PBEsol+DMFT run on trigonal Ti₃Zn₂Ga intermetallic in No. 164, in the Sc₃Zn₂Ga lattice finished: largest persistent d-electron local moment in the paramagnet = 0.461 μB, largest instantaneous d-electron local moment = 1.774 μB, mass enhancement m*/m = 1.468
LDA run on ScGe2 in Cmcm, +1.2% uniaxial strain along [001] finished: volume per atom = 17 Å^3/atom
PBEsol run on tetragonal gold indium sulfide AuInS₂ in No. 122, in the AgInS₂ lattice finished: lowest Γ-point phonon frequency excluding acoustic modes (imaginary reported as negative) = -26.10 cm⁻¹
PBEsol run on L12 HfPt3 in Pm-3m, -1.5% biaxial strain in the (001) plane finished: lowest Γ-point phonon frequency excluding acoustic modes (imaginary reported as negative) = 113.6 cm⁻¹
PBEsol run on orthorhombic lithium iron fluoride LiFeF₄ in No. 65, uniaxial [100] strain of +0.8% finished: maximum zone-centre phonon frequency ω_max of the modelled cell = 523.3 cm⁻¹, largest single-site spin moment (m_max) = 3.919 μB, energy relative to the unstrained structure = 0.328 meV per atom, σ (uniaxial, tension positive) = 1.191 GPa
AM05 run on rhombohedral tantalum indium carbide Ta₂InC in No. 160 finished: density of states within about 0.2 eV of the Fermi energy = 0.395 states/eV per atom, avg. Fermi velocity v_F = 4.963 10⁵ m/s
PBEsol run on Ga3AlAs2P2 in Pmm2 finished: lowest Γ-point phonon frequency excluding acoustic modes (imaginary reported as negative) = 68.04 cm⁻¹, average lattice thermal conductivity at 300 K = 29.54 W/mK, mean κ_lat of the monoisotopic crystal at T = 300 K = 30.11 W/mK
PBEsol run on monoclinic Rb₂H₂S in No. 15 finished: polycrystalline shear modulus in the Voigt-Reuss-Hill approximation = 7.76 GPa, aggregate Young's modulus Y (VRH) = 20.36 GPa, Poisson's ratio (Hill) = 0.312, longitudinal sound velocity v_l (polycrystalline) = 3.070 km/s, polycrystalline transverse sound velocity = 1.606 km/s
HSE06 run on cubic ordered PdAl₀.₇₅Ga₀.₂₅ in No. 229 finished: volume per atom = 14 Å^3/atom
r²SCAN run on L21 GaRu₂Ti (remark: without LO-TO splitting) finished: ω_max(Γ) = 226 cm⁻¹
WC run on hexagonal niobium cobalt aluminum germanide Nb₃CoAl₃Ge₂ in No. 189 finished: volume per atom = 15 Å^3/atom
r²SCAN run on CuY2ScN in P4/mmm finished: ρ = 5.053 g/cm³, average nearest-neighbor distance ⟨d_NN⟩ = 2.454 Å, cell length a = 4.829 Å, c lattice constant = 4.232 Å, mean Cu-site bond distance (CN = 12) = 3.279 Å
r²SCAN run on orthorhombic ordered Sr₀.₅Ca₀.₅Rh₂Sn₂ in No. 65, +3% strain along [001], no Poisson relaxation finished: computed band-gap energy = 0.0 eV
r²SCAN run on TiCoPdGa in I-4m2, at 4 GPa finished: density of states within about 0.2 eV of the Fermi energy = 0.299 states/eV per atom, avg. Fermi velocity v_F = 2.351 10⁵ m/s
PET-OMAD-S (machine-learned potential) run on trigonal ordered Sr₀.₅Ca₀.₅HgSn in No. 156 finished: lowest Γ-point phonon frequency excluding acoustic modes (imaginary reported as negative) = 55.66 cm⁻¹
PBEsol run on hexagonal AuAl intermetallic in No. 187 finished: lowest Γ-point phonon frequency excluding acoustic modes (imaginary reported as negative) = 188.4 cm⁻¹
PBEsol run on tetragonal indium gallium aluminum arsenide In₃Ga₂Al₂As₇ in No. 119 (remark: without LO-TO splitting) finished: ω_max(Γ) = 363 cm⁻¹
B3LYP+SOC run on cubic ordered Hg₀.₂₅Zn₀.₇₅Se in No. 215 (remark: without LO-TO splitting) finished: ω_max(Γ) = 189 cm⁻¹
PBEsol run on tetragonal strontium scandium tantalum oxide Sr₂ScTaO₆ in No. 123 finished: computed minimum direct band gap = 2.882 eV
PBEsol run on rhombohedral AlZnAsS in No. 160 (remark: doubtful) finished: static k value = 11
LC-ωPBE run on orthorhombic HgAg₂SiSe₄ in No. 31 finished: computed band-gap energy = 5.7 eV
ωB97X run on BaCaPI in R3m finished: computed band-gap energy = 6.7 eV
DD-RSH-CAM run on monoclinic ordered Ga₀.₂₅Al₀.₇₅P₀.₂₅As₀.₇₅ in No. 6 finished: computed minimum direct band gap = 2.109 eV
LDA run on cubic Th3P4-type Ti₃N₄ finished: formation energy per atom = -1.7 eV per atom